MgAg4In (C2/m, #12); DFT (r2SCAN); D(E_F) 0.25 per eV per atom